| compound | system | method | remark | result |
|---|---|---|---|---|
| near-interfacial V_O in an amorphous SiO2/InGaZnO4 bilayer, both layers amorphous | 3.2 Å into the amorphous SiO2 from interface 1, at a site bonded to 2 Si | r2SCAN | one site in one model; one charge is only metastable; includes a wider rearrangement of the stack; not converged with the cell's size; the same calculation in HSE06 missed its lab check | Fermi level above the amorphous InGaZnO4 VBM at which charge states +2 and +1 have equal formation energy 3.92 eV; Fermi level above the amorphous InGaZnO4 VBM at which charge states +2 and 0 have equal formation energy 2.11 eV |
| near-interface C_O plus F in an a-Al2O3/a-InGaZnO4 stack | 1.2 Å into the amorphous InGaZnO4 from interface 1 | HSE06 | one site in one model; one charge is only metastable; the glass itself may hold the carrier; a nearby site is lower; a lower state of another sort isn't counted; includes a wider rearrangement of the stack; this method missed its lab check | Fermi level above the amorphous InGaZnO4 VBM at which charge states +3 and +1 have equal formation energy 3.45 eV |